Calculated properties

With r2SCAN meta-GGA, we obtain for a neutral Ag vacancy in epsilon-Ag2V4O11 in C2/m (Ag-rich) a formation energy E<sub>f</sub> of 1.55 eV.
With r2SCAN with HSE06 band edges, we obtain for N replacing Sn in SnCaSr in Pnma, no. 62 (in the growth limit that most favours this defect) a defect formation energy E^f for a mid-gap Fermi level of 2.19 eV.